With r2SCAN, we obtain for the point defect Pd_Hf in monoclinic hafnium(IV) oxide (P2_1/c, #14) (q = -2) a Bader atomic charge at a single Hf site (distance to defect centre: 4.5 Å) of 2.63 e.